Computed values

Calculations on atomic H adsorbed on Ru(0001) precovered with 1.3 dmbd per nm² (1.59 nm² cell, dmbd: 2,3-dimethylbutadiene) with r2SCAN+rVV10//rev-vdW-DF2 (remark: the same calculation in rev-vdW-DF2 missed its lab check on clean surfaces; the clean surface's cell may differ in width) yield a weakening of adsorption relative to the clean surface (positive if weaker) of 0.05 eV.